compound & case & functional & remark & average absolute oxygen-17 quadrupole coupling constant C_Q (mean of 8 quenched samples) [MHz] & mean absolute ¹⁷O quadrupolar coupling constant C_Q (minimum of 8 quenched samples) [MHz] & mean absolute C_Q(¹⁷O), max. of 8 quenched samples [MHz] & 1σ quench-to-quench scatter of the mean absolute C_Q of ¹⁷O (8 quenched samples) [MHz] & mean size of the quadrupole coupling C_Q of ⁶⁷Zn, mean over 8 quenched samples [MHz] & mean size of the quadrupole coupling C_Q of ⁶⁷Zn, lowest of 8 quenched samples [MHz] \\
\hline
a-InGaZnO (In:Ga:Zn = 1:1:2) & defectless & HSE06 on r2SCAN geometries & such values missed their lab check; a learned potential made the glass & 3.66 & 3.43 & 3.82 & 0.11 & 23.0 & 20.7 \\